- LiAg$_{2}$Al intermetallic in Fm$\bar{3}$m: r2SCAN (remark: not checked against measurements) squared Drude plasma energy 73.1 eV²
- loss of one H atom from adsorbed Si$_{2}$H$_{6}$ to the Mo(110) surface, leaving SiH$_{3}$SiH$_{2}$* and H*, at a N(CH$_{3}$)$_{2}$ precoverage of 4.5 per nm², slab area 1.12 × 10⁻¹⁴ cm² per cell: rev-vdW-DF2 (remark: this method missed its lab check on clean surfaces' barriers; it may split as it lands; the saddle is mainly another motion than the bond's breaking) activation barrier from the adsorbed reactant 0.91 eV
- Ru atom inserted into amorphous Ti$_{35}$Al$_{15}$N$_{50}$, atom relaxed after insertion at the largest voids, unweighted mean over sites: RPBE on r2SCAN geometries (remark: not checked against measurements; a learned potential made the glass) solution energy (against bulk Ru) 1.43 eV
- OH-terminated amorphous Al$_{2}$O$_{3}$ (7.2 OH nm⁻²), reaction Ru(tmm)(CO)3 → Ru(tmm)(CO)2* + CO (Ru(tmm)(CO)3 = tricarbonyl(trimethylenemethane)ruthenium) at a full inhibitor layer of ethanol (bound by EtOH + OH* → C2H5O* + H2O; 5.4 per nm²), 1.11 nm² supercell, gas pressure 10 Pa: transition-state theory on r2SCAN+rVV10 (remark: not checked against measurements; from a constrained structure, not a true saddle; one patch of a glass that a learned potential made; the slab has a lower form; with estimated vibrations) log10 of the prefactor of the reaction from the adsorbed state in s⁻¹ (250 °C) 13.4, log10 of the rate constant of the reaction from the adsorbed state in s⁻¹ (250 °C) -32.9
- diamond cubic silicon, aluminum-vacancy complex (AlSi–VSi), charge +1, atom: Al with 6 Si at 2.77 to 2.83 Å, part of the defect: HSE06 ΔSCF on r2SCAN geometries (remark: such values missed their lab check, which had only other elements; HSE06 may give another structure; one k-point can split like atoms by about 0.3 eV) core-level Al 2p binding-energy shift (relative to Al on Si's site at charge -1) 2.18 eV
- HfZrO4 in P21, interstitial F, an ordered alloy: DD-RSH-CAM distance from the F atom to its nearest neighbour, Zr (charge -1) 2.17 Å
- 4H-SiC(0001), with one H on each top Si atom, after adsorbing 2.0 HF per nm², 0.98 nm² cell: r2SCAN+rVV10 (remark: a rebuilt layer, which a real surface needn't reach; from a provisional projection; on the hexagonally stacked one of this polytype's two terraces) mean ICOHP of the intact back bonds to C before the modification (surface Si bonded to 1 F of the added atoms) -7.02 eV, mean ICOHP of the intact back bonds to C after the modification (surface Si bonded to 1 F of the added atoms) -7.53 eV
- gaseous AlH(PH3), name: hydrido(phosphine)aluminium: ωB97X-D3(BJ) zero-point energy 0.853 eV, highest harmonic wavenumber 2508 cm-1
- TiN (100), bare, reaction SiH3(nBu) → SiH2(nBu)* + H* (SiH3(nBu) = butylsilane), 1.16 nm² of surface per supercell: r2SCAN+rVV10 (remark: this method missed its lab check on barriers) activation barrier (from the adsorbed state) 1.08 eV, transition-state energy (relative to the separated reactants) -0.18 eV
- lone Mo atom on a one-layer-thick, defect-free h-BN membrane without a substrate, adsorption site, 72-atom periodic sheet: r2SCAN+rVV10 highest filled level relative to the vacuum (on the atom's side) -4.40 eV, lowest empty level relative to the vacuum (on the atom's side) -1.42 eV
- interstitial B at the Σ5 (310)[001] symmetric tilt grain boundary in CsCl-type RuAl, 1.18 solute atoms per nm²: PBEsol + Landauer transport (remark: the same calculation in r2SCAN missed its lab check on pure metals' clean boundaries; may not be converged) specific resistance added to the clean boundary's -0.34 fΩ m², specific resistance 1.90 fΩ m², mean electron reflection probability 71.4 %, Landauer conductance per area 0.3753 ×10¹⁵ S/m²
- bixbyite In2O3 in Ia-3, F on O's site next to a vacancy of In, charge -1, spin 1/2, on the In site with 6 O at a mean 2.19 Å, about C1 symmetry, nucleus: In with 6 O at 2.08 to 2.22 Å, 2.17 Å from the atom with the most spin: HSE06 (remark: this charge is never the stable one) quadrupole coupling eQVzz/h of ¹¹⁵In -178 MHz, field-gradient asymmetry η 0.31, net spin on the atom (in its Voronoi cell) -0.008 electrons, net s spin on the atom (in its PAW sphere) -0.004 electrons, net p spin on the atom (in its PAW sphere) -0.007 electrons, net d spin on the atom (in its PAW sphere) -0.001 electrons